MACE-MPA-0 (machine-learned potential) run on AgCsO (I4/mmm, #139), started as I-4m2 finished: total energy with respect to the I4/mmm structure = 0.00 meV atom⁻¹
DFT-PBE run on Ta₂O₅ (Cmmm, #65) finished: total energy with respect to the I4/mmm structure = -107.3 meV atom⁻¹